Relaxed structures from a DFT study of O at the Σ5 (310)[001] symmetric tilt grain boundary in fcc Al

They can include metastable forms and reference structures, such as a clean host or a free molecule. Learned potentials proposed many of the starting structures, and made any amorphous part.

A bicrystal and its third vector (Al176O), relaxed in r2SCAN:
177
Lattice="7.9893 6.3161 -0.0075 -7.9893 6.3161 -0.0074 -0.0003 -0.0339 28.6067" pbc="T T T"
Al -0.989 0.884 0.019
Al -2.985 2.941 0.01
Al 1.009 2.94 0.002
Al -4.983 7.203 0.002
Al -0.991 7.201 0.007
Al 3.005 7.199 0
Al -2.986 9.261 0.001
Al 1.011 9.26 0
Al -2.983 5.42 1.293
Al 1.009 5.42 1.287
Al 5 5.425 1.293
Al 1.008 11.744 1.285
Al -0.99 3.478 1.799
Al 3.003 3.479 1.787
Al -0.987 9.8 1.785
Al 3.007 9.799 1.788
Al 1.006 1.586 2.373
Al -2.988 7.898 2.363
Al 1.007 7.898 2.363
Al 5.004 7.901 2.371
Al -4.982 6.036 3.032
Al -0.988 6.032 3.035
Al 3.004 6.035 3.026
Al 7.001 6.037 3.035
Al -2.986 4.103 3.72
Al 1.007 4.102 3.713
Al 5.002 4.102 3.715
Al 1.008 10.42 3.707
Al -0.99 2.218 4.292
Al -4.984 8.533 4.276
Al -0.989 8.533 4.275
Al 3.006 8.532 4.281
Al -6.981 6.646 4.921
Al -2.986 6.641 4.927
Al 1.009 6.642 4.927
Al 5.004 6.645 4.93
Al -4.987 4.748 5.564
Al -0.989 4.747 5.567
Al 3.008 4.749 5.559
Al -0.99 11.068 5.556
Al -2.987 2.845 6.207
Al 1.009 2.845 6.201
Al -2.987 9.163 6.194
Al 1.008 9.163 6.191
Al -0.99 0.946 6.831
Al -4.987 7.265 6.81
Al -0.991 7.261 6.808
Al 3.006 7.261 6.817
Al -2.992 5.367 7.461
Al 1.007 5.367 7.463
Al 5.002 5.364 7.471
Al 1.007 11.685 7.462
Al -0.993 3.469 8.088
Al 3.002 3.468 8.082
Al -0.987 9.791 8.073
Al 3.001 9.781 8.08
Al 1.007 1.56 8.723
Al -2.99 7.884 8.706
Al 1.007 7.881 8.707
Al 5.005 7.883 8.727
Al -1.004 5.993 9.333
Al 3.01 5.985 9.345
Al -4.985 5.976 9.351
Al 7 5.989 9.365
Al -2.996 4.094 9.995
Al 1.011 4.096 9.995
Al 5.011 4.099 10.003
Al 1.013 10.412 9.992
Al -4.969 8.509 10.546
Al -0.991 8.538 10.543
Al -0.973 2.226 10.591
Al 3.001 8.521 10.577
Al -6.971 6.578 11.246
Al -2.996 6.594 11.241
Al 1.001 6.617 11.213
Al 5.003 6.603 11.27
Al -4.988 4.718 11.943
Al 3.051 4.712 11.908
Al -1.036 4.767 11.878
Al -0.985 11.044 11.926
Al -3.008 2.822 12.497
Al 1.06 2.808 12.474
Al -2.969 9.136 12.488
Al 1.008 9.163 12.493
Al -0.979 0.876 13.023
Al -4.984 7.2 13.004
Al 2.96 7.159 13.024
Al -0.986 7.256 12.978
O 0.039 4.181 13.315
Al 3.051 3.326 14.309
Al -3.065 5.389 14.262
Al 5.024 5.405 14.284
Al 2.994 9.62 14.314
Al -0.989 9.653 14.311
Al 1.011 11.693 14.289
Al -1.149 3.259 14.411
Al 1.044 5.415 14.398
Al -0.987 0.813 15.609
Al -4.99 7.143 15.585
Al -0.978 7.107 15.561
Al 3.026 7.141 15.609
Al 1.002 2.756 16.135
Al -2.981 9.078 16.11
Al 1.004 9.072 16.103
Al -3.038 2.74 16.198
Al -0.987 4.647 16.721
Al -4.996 4.663 16.69
Al 3.007 4.661 16.692
Al -0.99 10.971 16.694
Al -6.983 6.525 17.349
Al -2.98 6.523 17.332
Al 1.013 6.528 17.356
Al 5.006 6.508 17.375
Al -0.986 8.442 18.024
Al -4.981 8.452 18.027
Al -0.993 2.127 18.062
Al 2.99 8.451 18.058
Al -2.991 4.032 18.63
Al 1.014 4.026 18.616
Al 5.006 4.017 18.62
Al 1.006 10.34 18.608
Al -4.983 5.916 19.259
Al -0.988 5.916 19.268
Al 3.007 5.914 19.264
Al 7 5.91 19.272
Al 1.01 1.492 19.889
Al -2.983 7.804 19.881
Al 1.001 7.806 19.892
Al 5.002 7.809 19.896
Al -0.989 3.395 20.535
Al 3.006 3.395 20.523
Al -0.99 9.708 20.521
Al 3.002 9.713 20.53
Al 1.007 5.293 21.147
Al 1.01 11.611 21.143
Al -2.987 5.298 21.158
Al 5.004 5.291 21.156
Al -0.99 0.874 21.802
Al -4.984 7.192 21.781
Al -0.99 7.187 21.793
Al 3.004 7.186 21.792
Al -2.986 2.772 22.419
Al 1.008 2.773 22.411
Al -2.986 9.085 22.409
Al 1.007 9.086 22.413
Al -4.982 4.676 23.059
Al -0.989 4.676 23.057
Al 3.006 4.674 23.05
Al -0.989 10.991 23.051
Al -6.981 6.572 23.669
Al -2.986 6.57 23.679
Al 1.007 6.567 23.678
Al 5.002 6.572 23.678
Al -0.988 2.148 24.332
Al -4.983 8.461 24.317
Al -0.988 8.459 24.33
Al 3.007 8.459 24.328
Al -2.984 4.031 24.903
Al 1.01 4.031 24.895
Al 5.004 4.03 24.905
Al 1.007 10.348 24.898
Al -4.981 5.965 25.588
Al -0.989 5.959 25.586
Al 3.005 5.962 25.583
Al 7.003 5.964 25.587
Al 1.011 1.513 26.237
Al -2.986 7.828 26.245
Al 1.008 7.828 26.244
Al 5.007 7.83 26.242
Al -0.988 3.407 26.831
Al 3.005 3.409 26.824
Al -0.986 9.726 26.826
Al 3.008 9.728 26.822
Al -2.985 5.35 27.331
Al 1.009 5.351 27.325
Al 5.008 5.35 27.331
Al 1.011 11.672 27.324
